Computed values

gas-phase reaction MoO2I → MoO2 + I
functional: PBE0-D3(BJ)
remark: not checked against measurements
ΔH_rxn at 298 K: 308.2 kJ mol⁻¹
reaction entropy ΔS at T = 298 K and p = 1 bar: 117 J/(mol K)

the gas-phase reaction GaI2 → GaI + I
functional: r2SCAN-D4//PBE0-D3(BJ)
remark: not checked against measurements
bond dissociation enthalpy at 298 K: 120.2 kJ mol⁻¹

wurtzite AlN with Ca on 8.33% of the cation sites and Ti on 8.33% of the cation sites, (0001) film at +1% biaxial strain, one quasi-random Al40Ca4Ti4N48 cell
functional: PBEsol
remark: not checked against measurements
unit-cell parameter a: 3.219 Å
lattice parameter c: 4.976 Å

aqueous complexation reaction [Ga(H2O)6]³⁺ + CO3²⁻ = [Ga(HCO3)(OH)(H2O)4]⁺ + H2O, ligand, in any protonation state: carbonate
functional: PBE0-D3(BJ)/SMD//B3LYP-D4 with 12 explicit outer waters
remark: the same calculation in ωB97M-V/SMD missed its lab check; the method's mean absolute error on like measurements is 2.2 log units
log K for binding at 25 °C: 11.2

gas-phase dissociative electron attachment e⁻ + PbMe2 → PbMe + CH3⁻
functional: r2SCAN-D4//ωB97X-D3(BJ)
remark: not checked against measurements
minimum energy thermochemically required for the reaction at 0 K: 1.82 eV

vacancy-compensated Sr-doped Pca2₁ ZrO2, Sr on 6.25% of cation sites and vacancies on 3.12% of O sites, (111) film, -2% epitaxial strain, one Zr30Sr2O62 SQS supercell
functional: r2SCAN+rVV10
average Bader charge of Sr: 1.60 e
average Bader charge of Zr: 2.68 e
average Bader charge of O: -1.35 e

beta-Ga2O3 (space group C2/m, No. 12), Au-on-Ga substitution (Au_Ga), Ga_oct site, charge state +2, scattering by free carriers not included, isotropic average
functional: r2SCAN + T-matrix and Boltzmann transport
remark: this method missed its lab check on dopants that give free carriers; the defect's scattering is probably a little low
critical defect density nc for a 10% loss of lattice thermal conductivity (LTC) at 300 K: 5.3e+19 cm^-3
critical defect density nc for a 50% loss of lattice thermal conductivity (LTC) at 300 K: 7.7e+20 cm^-3

substrate-free HfO2 film with a thickness of 5 cation layers, cut parallel to the (111) plane of the polar Pca21 crystal, polar axis c, with 1 × (O²⁻ added on the positive face and O²⁻ taken off on the negative face) per 45 Å² cell
functional: PBEsol on r2SCAN+rVV10 geometries
remark: not checked against measurements
polymorph energy of the bulk from which the slab was cut, measured from the monoclinic (P21/c) bulk: 60.0 meV per cation
E_vac at the face with positive polarisation charge referenced to E_vac at the face with negative polarisation charge: 0.78 eV

an isolated pair of neutral N and Bi atoms, lowest electronic state found, head-on collision, by centre-of-mass energy
functional: scalar-relativistic LDA
remark: not checked against measurements; lacks spin-orbit coupling, which matters here
minimum interatomic separation R_min in a collision at 1 eV: 1.494 Å
minimum interatomic separation R_min in a collision at 3 eV: 1.449 Å
minimum interatomic separation R_min in a collision at 10 eV: 1.340 Å
minimum interatomic separation R_min in a collision at 30 eV: 1.176 Å
minimum interatomic separation R_min in a collision at 100 eV: 0.936 Å
minimum interatomic separation R_min in a collision at 300 eV: 0.708 Å

HCNH⁺ + H + 2e⁻ channel in electron ionization of gas-phase CH2=NH, parent molecule: methanimine
functional: ωB97M-V//ωB97X-D3(BJ)
minimum energy thermochemically required for the reaction at 0 K: 11.09 eV

F⁺ elimination from IrOF4⁺ in vacuum to yield IrOF3
functional: ωB97M-V//ωB97X-D3(BJ)
remark: not checked against measurements
E_diss at 0 K: 8.34 eV

the gas-phase silylation SiH3I + SiH4 → Si2H6 + HI
functional: CCSD(T)//ωB97X-D3(BJ)
remark: not checked against measurements; its basis overbinds saddles with such heavy atoms, so the barrier is probably too low
activation enthalpy at 298 K relative to the separated reactants on the singlet surface: 221.2 kJ mol⁻¹

gas-phase reaction HfCpCl3 + SiH(OSiH3)3 → Hf(Si(OSiH3)3)Cl3 + CpH, second reactant: a molecular model of a hydride; surface modeled: silica
functional: PBE0-D3(BJ)//ωB97X-D3(BJ)
remark: not checked against measurements; the new group bends back onto the metal, which a surface may not allow
heat of reaction ΔH at 298 K: 226.9 kJ mol⁻¹

MoH2(a) → MoH(a) + H(a) on the Mo(110) facet
functional: harmonic transition-state theory on RPBE//rev-vdW-DF2
log10 of the forward rate constant in s⁻¹ at 200 °C: 10.9
log10 of the forward rate constant in s⁻¹ at 300 °C: 11.4
log10 of the forward rate constant in s⁻¹ at 400 °C: 11.7
log10 of the reverse reaction rate per site in s⁻¹ at unit coverages and 300 °C: 11.4

peroxo species hosting self-trapped holes (charge state +2) in amorphous InGaZnO4 from a 3 K/ps quench, within a few Å of an O site at EV, original bond distances 1.82 Å (Ga–O) and 1.98/2.02/2.11 Å (Zn–O)
functional: HSE06
remark: a learned potential made the glass; not checked against measurements, and a related check on crystals missed; a single hole may be bound too weakly; one site in one model
effective correlation energy U: -0.62 eV

gas-phase HCl activation by Ru(CO)4 through oxidative addition to yield RuHCl(CO)4
functional: PBE0-D3(BJ)//ωB97X-D3(BJ)
remark: the same calculation in ωB97M-V missed its lab check on transition metals' reaction enthalpies
heat of reaction ΔH at 298 K: -124.5 kJ mol⁻¹

an isolated pair of neutral Kr and La atoms, lowest electronic state found, relative to the separate atoms
functional: scalar-relativistic r2SCAN
remark: not checked against measurements; r2SCAN's free La atom has a configuration that isn't the lowest in CCSD(T)
V(r = 1.8 Å): 15.76 eV
V(r = 2 Å): 8.077 eV
V(r = 2.2 Å): 4.153 eV
V(r = 2.4 Å): 2.020 eV
V(r = 2.6 Å): 0.941 eV
V(r = 2.8 Å): 0.425 eV

aqueous-phase conversion of [NbOF3(OH)(H2O)]⁻ to [NbOF4(H2O)]⁻ by HF with release of H2O
functional: LC-ωPBE-D3(BJ)/SMD//B3LYP-D4 with no outer waters
remark: not checked against measurements, and ωB97M-V/SMD's mean absolute error on binding constants is 8.1 log units
log K at 25 °C: 9.2

monoclinic ZrO2(-111) hydroxylated to 4.5 bridged OH groups/nm², surface Zr atom (bonded to 6 O, and to N of the adsorbate; 1.5 Å below the adsorbate-free surface's top heavy atom; one of 2 alike) beside the adsorbed product of the step O-H* + Zr(NMe2)4 → O-Zr(NMe2)3* + HNMe2, surface concentration Γ = 0.75 nm⁻²
functional: PBEsol ΔSCF on r2SCAN+rVV10 geometries
remark: its lab check passed, but had no case like this; its calibration, in a metal, may not carry over; the product may have lower forms; less sure for a transition metal in a compound
EB(Zr 3d5/2) (adsorbate-free surface E_vac = 0, calibrated to one experimental line): 185.69 eV

gas-phase reaction SiF3(OiPr) → SiHF3 + Me2CO
functional: PBE0-D3(BJ)
magnitude of the imaginary frequency at the transition state: 504 cm-1
length of the C-H bond being cleaved at the first-order saddle point: 1.676 Å
length of the Si-O bond being cleaved at the first-order saddle point: 1.879 Å
RTS(Si-H) for bond formation: 1.568 Å

splitting of surface-bound MoN(CO) into surface-bound Mo(CO) and one nitrogen adatom on the (001) face of beta-Mo2N terminated by molybdenum and nitrogen
functional: optB88-vdW//rev-vdW-DF2
remark: this method puts whole depositions too far uphill
reaction energy E_rxn, non-interacting separate adsorbates: 0.16 eV

amorphous phase of In-Ga-Zn-O with 4:1:1 cation stoichiometry, In atom (bonded to 6 O; 3.81 Å from the defect) at an O vacancy (charge +2; the missing O was bonded to 3 In and 1 Zn; nearest metals In at 2.4 Å, In at 2.6 Å, Zn at 2.6 Å, In at 2.7 Å and In at 3.3 Å)
functional: r2SCAN
remark: such values missed their lab check, which had only other elements; a learned potential made the glass
¹¹⁵In nuclear quadrupole coupling constant (C_Q): 127 MHz
electric field gradient asymmetry parameter: 0.52

V_O with 2 added H near the a-Al2O3/a-InGa3Zn2O8 interface, 0.4 Å deep in a-Al2O3, measured from interface 2
functional: HISS
remark: one site in one model; the passivant doesn't stay bonded at the defect; includes a wider rearrangement of the stack; an unsure charge correction; the same calculation in HSE06 missed its lab check
thermodynamic charge-state transition energy (+4/+2) measured from the valence band top of amorphous InGa3Zn2O8: 3.40 eV

gas-phase dissociation WCl5(SMe)⁻ → WCl4(SMe)⁻ + Cl
functional: ωB97M-V//ωB97X-D3(BJ)
remark: not checked against measurements; far from the other functionals
E_diss at 0 K: 2.58 eV